Computed values

Within RPBE, a (510)-oriented surface of Mn3Pd7 (space group C2/m) is found to have an adsorption energy of intact O2 (RPBE) of -1.24 eV.

A (0001)-oriented surface of Be2Pt3 (space group P-3m1) was studied in RPBE, where its adsorption energy of intact O2 (RPBE) equals -1.06 eV.

Within RPBE, the (010) surface of Ag3CdIn (space group P21/m) is found to have an adsorption energy of intact O2 (RPBE) of -0.34 eV.

Within RPBE, a (001)-oriented surface of AuCuSn (space group I4/mmm) is found to have an adsorption energy of intact O2 (RPBE) of -0.09 eV.

Within RPBE, a (210)-oriented surface of PdSbZr (space group Pnma) is found to have an adsorption energy of intact O2 (RPBE) of -2.90 eV.